First-principles data

Calculations on Li₅PO (P4/mmm) with DFT-PBEsol yield a hole effective mass m_h* harmonically averaged over directions of 0.376 m_0.
With rev-vdW-DF2, we obtain for Hg₃GeO₄ (P1) ((100) in-plane biaxial strain of -1.5%) (remark: doubtful) a hole effective mass m_h* harmonically averaged over directions of 1.159 m_0.
With DFT-PBEsol, we obtain for In₆Al₃GaP₁₀ (Pm) ((100) in-plane biaxial strain of -3%) a hole effective mass m_h* harmonically averaged over directions of 0.227 m_0, a total energy per atom referenced to zero strain of 20.56 meV/atom and a mean in-plane stress (negative in compression) of -4.788 GPa.
Calculations on TiGeO4 (I-4) (-0.75% biaxial strain in the (001) plane) with DFT-r2SCAN (remark: doubtful) yield a hole effective mass m_h* harmonically averaged over directions of 3.470 m_0.
Calculations on Ge3Si3N8 (P-6) with DFT-PBEsol (remark: doubtful) yield a hole effective mass m_h* harmonically averaged over directions of 3.996 m_0.
Calculations on Na₂MgSnSSe₃ (Cm) with MS0 (remark: doubtful) yield a hole effective mass m_h* harmonically averaged over directions of 1.222 m_0.
Calculations on InSbS₃Se (P1) with DFT-PBEsol (remark: doubtful: it relaxed to a cell whose proportions differ from the given one's by over 8%) yield a hole effective mass m_h* harmonically averaged over directions of 0.438 m_0, a Hill shear modulus of 7.68 GPa, an aggregate Young's modulus Y (VRH) of 19.66 GPa, an isotropic Poisson ratio (VRH) of 0.279 and an aggregate compressional wave velocity V_P of 2.477 km s⁻¹.
With mBJ, we obtain for chalcopyrite AgAlTe₂ ((100) in-plane biaxial strain of +3%) a hole effective mass m_h* harmonically averaged over directions of 0.405 m_0.
Calculations on BaCdO₂ (P3₁21) with PBEsol+D3 (remark: doubtful) yield a hole effective mass m_h* harmonically averaged over directions of 4.423 m_0.
With rVV10, we obtain for C6H2Cl2O4 (P21/c) (at 6 GPa) a hole effective mass m_h* harmonically averaged over directions of 2.056 m_0.
With DFT-r2SCAN, we obtain for scheelite-type CaMoO4 (I41/a) (+4.5% shear strain between [110] and [001]) (remark: doubtful) a hole effective mass m_h* harmonically averaged over directions of 2.171 m_0.
With GLLB-SC, we obtain for Ca₃P₂ (P6₃/mmc) a hole effective mass m_h* harmonically averaged over directions of 1.774 m_0.
With DFT-PBEsol, we obtain for OsTlBr6 (R-3m) (+0.75% uniaxial strain along [11-20]) (remark: doubtful) a hole effective mass m_h* harmonically averaged over directions of 1.194 m_0.
With SG4, we obtain for Pb₂Cd₂SnSe₅ (P1̄) (under an applied pressure of 3 GPa) (remark: doubtful: the gap is so narrow that the bands may be inverted) a hole effective mass m_h* harmonically averaged over directions of 0.325 m_0.
Calculations on ordered Na₀.₂₅Li₀.₇₅O (P1) (P1 site ordering) with DFT-PBEsol (remark: doubtful) yield a hole effective mass m_h* harmonically averaged over directions of 2.920 m_0.
With DFT-PBEsol, we obtain for Ca₂ZrPdO₆ (Fm3̄m) (remark: doubtful) a hole effective mass m_h* harmonically averaged over directions of 1.850 m_0.
Calculations on Nb₂O₅ (Pmma) ((001) in-plane biaxial strain of -1%) with DFT-r2SCAN yield a hole effective mass m_h* harmonically averaged over directions of 1.715 m_0, a total energy per atom referenced to zero strain of 3.832 meV/atom and a mean in-plane stress (negative in compression) of -4.647 GPa.
With DFT (LDA), we obtain for CO₂ (P4₂/mnm) (under an applied pressure of 0.5 GPa) (remark: doubtful) a hole effective mass m_h* harmonically averaged over directions of 2.579 m_0.
With DFT-r2SCAN, we obtain for Zn₂CdHg₂Se₂Te₃ (P1) (P1-ordered, unlike-pair fraction 59%) a hole effective mass m_h* harmonically averaged over directions of 0.159 m_0.
With DFT-r2SCAN, we obtain for ordered Ge₀.₅Si₀.₅O₂ (P4̄2₁m) ((001) in-plane biaxial strain of -0.8%) a hole effective mass m_h* harmonically averaged over directions of 1.260 m_0, a total energy per atom referenced to zero strain of 1.900 meV/atom and a mean in-plane stress (negative in compression) of -3.990 GPa.
With DFT-r2SCAN, we obtain for Mg₂In₂Se₃Te₂ (P3̄m1) a hole effective mass m_h* harmonically averaged over directions of 0.362 m_0.
Calculations on Rb₃ReO₄ (Imm2) with HSEsol (remark: doubtful) yield a hole effective mass m_h* harmonically averaged over directions of 3.755 m_0.
Calculations on MgCd₅S₆ (C222) with GLLB-SC yield a hole effective mass m_h* harmonically averaged over directions of 0.474 m_0.
Calculations on CH₇P₇O₄ (Pc) with r2SCAN+D3(BJ) (remark: doubtful) yield a hole effective mass m_h* harmonically averaged over directions of 1.505 m_0.
Calculations on pyrochlore Lu₂Pt₂O₇ ((111) in-plane biaxial strain of -3.6%) with mBJ yield a hole effective mass m_h* harmonically averaged over directions of 1.828 m_0.
With DFT-r2SCAN, we obtain for Pb3Cd2S3Te2 (R3m) (+3% uniaxial strain along [1-100], other dimensions held) a hole effective mass m_h* harmonically averaged over directions of 0.571 m_0, a total energy per atom referenced to zero strain of 4.059 meV/atom and an axial stress under uniaxial loading (tensile positive) of 1.405 GPa.
Calculations on C19H14F6N2 (P-1) (at 1.5 GPa) with r2SCAN+rVV10 (remark: doubtful) yield a hole effective mass m_h* harmonically averaged over directions of 3.436 m_0.
With DFT-PBEsol, we obtain for Bi₂Ge₂S₇ (C2/m) (remark: doubtful: two programs disagree under PBEsol) a hole effective mass m_h* harmonically averaged over directions of 0.482 m_0.
With HSE06+D3, we obtain for CuC₂N₃ (Cmcm) (+2% strain along the [001] axis, no transverse cell relaxation) (remark: doubtful) a hole effective mass m_h* harmonically averaged over directions of 1.048 m_0.
With DFT-HSE06, we obtain for Li₂HgGeS₂Se₂ (Fmm2) ((001) in-plane biaxial strain of -2%) (remark: doubtful) a hole effective mass m_h* harmonically averaged over directions of 0.944 m_0.
With DFT (LDA), we obtain for C₁₀H₂₂MgN₄O₁₆P₄ (P1̄) (under an applied pressure of 8 GPa) a hole effective mass m_h* harmonically averaged over directions of 3.505 m_0.
Calculations on CaTl₂Se₂O₈ (R3̄m) with DFT-PBEsol yield a hole effective mass m_h* harmonically averaged over directions of 1.791 m_0, an elastic constant C11 of 51.26 GPa, an elastic constant C12 of 46.13 GPa, an elastic constant C13 of 20.81 GPa and an elastic constant C33 of 45.52 GPa.